With ωB97M-V//r2SCAN+rVV10, we obtain for the reaction hexyne → C6H10(CH3)* (in which the surface's Si-C bond parts, with what it took from the surface in brackets; hexyne = 3-hexyne) on methylated amorphous SiO2 (a model of SiOCH), with 2.8 Si-CH3 and 1.4 OH per nm² (1.45 nm² cell) (remark: r2SCAN+rVV10 missed its lab check on barriers; one patch of a glass that a learned potential made; the slab may have a lower form) a barrier height measured from the adsorbed state of 3.79 eV and a transition-state energy referenced to the reactants at infinite separation of 3.00 eV.